At the r²SCAN level, V3MnPd12 (space group P4/mmm) shows a states at the Fermi level of 0.63 per eV per atom.
According to HSE, Cr<sub>2</sub>ScTl<sub>3</sub>Se<sub>6</sub> (space group C2/m) has a calculated band gap of 0.00 eV.